Mo<sub>4</sub>W<sub>3</sub>V<sub>2</sub> (No. 164) / DFT (r2SCAN) / imaginary part of the interband dielectric function at 0.5 eV 38 / imaginary part of the interband dielectric function at 0.75 eV 28 / imaginary part of the interband dielectric function at 1 eV 39 / imaginary part of the interband dielectric function at 1.25 eV 37 / imaginary part of the interband dielectric function at 1.5 eV 34 / imaginary part of the interband dielectric function at 2 eV 25
InLaBa (No. 129) / DFT (r2SCAN) / CIELAB lightness L* 78 / a* (CIELAB colour) -3 / b* (CIELAB color) -3 / chroma in the CIE L*a*b* colour space 5
Ga<sub>2</sub>Zn<sub>3</sub>Y (No. 12) / DFT (r2SCAN) / ΔH<sub>f</sub> -0.38 eV atom⁻¹
Co<sub>4</sub>Hf<sub>4</sub>Si<sub>7</sub> (No. 139) / DFT (r2SCAN) / imaginary part of the interband dielectric function at 3 eV 15 / imaginary part of the interband dielectric function at 5 eV 12